First-principles data

[LDA (VWN)] δ-TiN, biaxially strained by -2% in the (110) plane: average DOS within approximately ±0.2 eV of the Fermi level = 0.391 states/eV per atom, average vF = 7.401 10⁵ m/s
[r²SCAN] B27 TiSi, at a pressure of 7.5 GPa: average DOS within approximately ±0.2 eV of the Fermi level = 0.243 states/eV per atom
[GGA-PBEsol] NiCo₂Si₆ [Immm, orthorhombic]: average DOS within approximately ±0.2 eV of the Fermi level = 0.212 states/eV per atom
[GGA-PBEsol] Hf₂Zr₂C₃N [R-3m, rhombohedral], biaxially strained by +1.2% in the (0001) plane: average DOS within approximately ±0.2 eV of the Fermi level = 0.165 states/eV per atom, strain energy per atom = 5.690 meV/atom, direction-averaged in-plane stress σip (positive for tension) = 6.311 GPa
[GGA-PBE] beta-tin Si [I4₁/amd, tetragonal]: average DOS within approximately ±0.2 eV of the Fermi level = 0.353 states/eV per atom, average vF = 12.78 10⁵ m/s
[rSCAN] ZrRu2N3 [I4/mmm]: average DOS within approximately ±0.2 eV of the Fermi level = 0.316 states/eV per atom, DOS spin polarization near EF = -48.99 %, largest atomic spin magnetic moment = 0.623 μ_B
[revPBE] Fe₂NF [R-3m, rhombohedral]: average DOS within approximately ±0.2 eV of the Fermi level = 0.644 states/eV per atom, average vF = 2.298 10⁵ m/s, DOS spin polarization near EF = -46.95 %, largest atomic spin magnetic moment = 1.380 μ_B
[rSCAN] VNbC₂ [P-6m2, hexagonal]: average DOS within approximately ±0.2 eV of the Fermi level = 0.554 states/eV per atom, average vF = 4.573 10⁵ m/s
[AM05] Ni₄AgCuSn₂ [R-3m, rhombohedral], under uniaxial strain of +2.25% in the [0001] direction, other dimensions fixed: average DOS within approximately ±0.2 eV of the Fermi level = 0.534 states/eV per atom
[GGA-PBEsol] ZnInGe [F-43m, cubic], fixed LiInGe cell: average DOS within approximately ±0.2 eV of the Fermi level = 0.489 states/eV per atom, average vF = 9.618 10⁵ m/s, ħω_p (directional average) = 8.077 eV, (ρλ)_avg over directions = 8.358 10⁻¹⁶ Ω m²
[SCAN] Sc₂MgTl [Fm-3m, cubic], fixed Li₂MgTl cell: average DOS within approximately ±0.2 eV of the Fermi level = 0.913 states/eV per atom, average vF = 1.754 10⁵ m/s
[r²SCAN] L12 PtNi₃ [Pm-3m, cubic], fixed PtCu₃ cell (remark: doubtful): average DOS within approximately ±0.2 eV of the Fermi level = 1.289 states/eV per atom, average vF = 2.617 10⁵ m/s
[GGA-PBE] TaTi₃Si₂Ge₂ [Pmmm, orthorhombic], uniaxially strained by +4.5% along [010]: average DOS within approximately ±0.2 eV of the Fermi level = 0.631 states/eV per atom, strain energy per atom = 11.74 meV/atom, σ (uniaxial, tension positive) = 5.500 GPa
[LDA] RuSi2 [Fm-3m]: average DOS within approximately ±0.2 eV of the Fermi level = 0.732 states/eV per atom, average vF = 5.767 10⁵ m/s
[rev-vdW-DF2] Cs₂AuPBr₆ [P4/mmm, tetragonal]: average DOS within approximately ±0.2 eV of the Fermi level = 0.144 states/eV per atom
[GGA-PBE] NbSSe [R3m]: average DOS within approximately ±0.2 eV of the Fermi level = 0.854 states/eV per atom, average vF = 2.471 10⁵ m/s
[GGA-PBEsol] ZrNbTi2Si4 [Pmm2], at 5 GPa: average DOS within approximately ±0.2 eV of the Fermi level = 0.530 states/eV per atom
[WC] hcp Al: average DOS within approximately ±0.2 eV of the Fermi level = 0.411 states/eV per atom
[SCAN] fcc Au: average DOS within approximately ±0.2 eV of the Fermi level = 0.275 states/eV per atom, average vF = 13.95 10⁵ m/s
[vdW-DF] MoReSe₄ [P-6m2, hexagonal]: average DOS within approximately ±0.2 eV of the Fermi level = 0.640 states/eV per atom
[GGA-PBEsol] LiNi₃Cu₃Ge [Amm2, orthorhombic]: average DOS within approximately ±0.2 eV of the Fermi level = 0.476 states/eV per atom
[GGA-PBE] NbAu₇ [Im-3m, cubic], fixed FeAu₇ cell: average DOS within approximately ±0.2 eV of the Fermi level = 1.374 states/eV per atom
[r²SCAN] TaMoN₂ [P-3m1, trigonal]: average DOS within approximately ±0.2 eV of the Fermi level = 0.397 states/eV per atom
[GGA-PBE] B2 CuZr, biaxially strained by +1.5% in the (111) plane (remark: doubtful): average DOS within approximately ±0.2 eV of the Fermi level = 1.249 states/eV per atom
[PBE+D3(BJ)] ZrReSe₄ [P-6m2, hexagonal], uniaxially strained by +2.4% along [11-20]: average DOS within approximately ±0.2 eV of the Fermi level = 0.567 states/eV per atom, strain energy per atom = 1.121 meV/atom, σ (uniaxial, tension positive) = 1.292 GPa
[GGA-PBEsol] TbYAl₄ [P6/mmm, hexagonal], +2.4% (11-20) biaxial strain, out-of-plane dimension fixed: average DOS within approximately ±0.2 eV of the Fermi level = 1.579 states/eV per atom, DOS spin polarization near EF = -72.49 %, largest atomic spin magnetic moment = 5.941 μ_B, strain energy per atom = 11.81 meV/atom, direction-averaged in-plane stress σip (positive for tension) = 3.838 GPa
[LDA] In3AlP3As [Amm2], at 3 GPa: average DOS within approximately ±0.2 eV of the Fermi level = 0.495 states/eV per atom
[WC] CuGe₃Te₄ [Cmmm, orthorhombic]: average DOS within approximately ±0.2 eV of the Fermi level = 0.424 states/eV per atom
[GGA-PBE] face-centered cubic Mo: average DOS within approximately ±0.2 eV of the Fermi level = 1.276 states/eV per atom, average vF = 5.339 10⁵ m/s
[rVV10] WSnSe₄ [P3m1, trigonal]: average DOS within approximately ±0.2 eV of the Fermi level = 0.335 states/eV per atom
[SCAN] TiNbAlC [P-3m1, trigonal]: average DOS within approximately ±0.2 eV of the Fermi level = 0.283 states/eV per atom
[r²SCAN] LaScN₂ [P4/mmm, tetragonal] (remark: doubtful): average DOS within approximately ±0.2 eV of the Fermi level = 0.070 states/eV per atom